r²SCAN + spin-orbit coupling gives yttrium diselenide (YSe₂) (P2₁/c) (remark: The undoped crystal's own electrons and holes change the coefficient by 10 μV/K or more up to 10¹⁹ per cm³ at 600 K and up to 10¹⁹ at 900 K, and the second set's often at heavier doping and lower temperature too. Those values hang on the gap, and on giving electrons and holes the same relaxation time. r2SCAN usually makes a gap too narrow. HSE06 gives these bands a gap of 0.54 eV) an undoped electrical conductivity normalised by relaxation time τ (third principal axis, 600 K) of 0.15 ×10¹⁸ per Ω m s.
r²SCAN + spin-orbit coupling gives FeSnV₆ (Pm3̄) a Fe orbital moment for magnetization along the c axis of 0.040 Bohr magnetons and a Fe orbital moment for magnetization along the b axis of 0.039 Bohr magnetons.
HSE06 + spin-orbit coupling gives Pb3SnTe4 (Pm-3m) an intrinsic Seebeck coefficient at 300 K with DOS scattering of -30 μV K⁻¹, an intrinsic Seebeck coefficient at 600 K with DOS scattering of -15 μV K⁻¹ and an intrinsic Seebeck coefficient at 900 K with DOS scattering of -18 μV K⁻¹.
DFT-r2SCAN gives the 193Ir Mössbauer spectrum of IrLi₈O₆ (R3̄) a Mössbauer quadrupole splitting of iridium of 5.89 mm/s, a principal EFG component Vzz at the Ir site of 38.2 ×10²¹ V/m² and an EFG asymmetry (Ir) of 0.06.
r²SCAN+rVV10 predicts that Au₂STe (Cm) has a one-dimensional rms displacement of Au atoms at 298 K of 0.122 Å, a one-dimensional rms displacement of Te atoms at 298 K of 0.110 Å and a one-dimensional rms displacement of S atoms at 298 K of 0.113 Å.
r²SCAN + spin-orbit coupling predicts that AsMnV (P4/nmm) has a Mn orbital moment for magnetization along the c axis of 0.018 Bohr magnetons and an orbital magnetic moment of manganese with spins along the a axis of 0.021 Bohr magnetons.
DFT-r2SCAN predicts that Ag₃AuHf₂ (P4mm) has a principal EFG component Vzz at the Au site of -6.80 ×10²¹ V/m², an EFG asymmetry (Au) of 0.00, an Au NQCC (absolute value) of 89.9 MHz and a maximum gold nuclear quadrupole resonance (NQR) frequency of 45.0 MHz.
DFT-r2SCAN predicts that FeRh2S4 (Fd-3m) has a largest sphere-integrated spin magnetisation of 3.11 Bohr magnetons.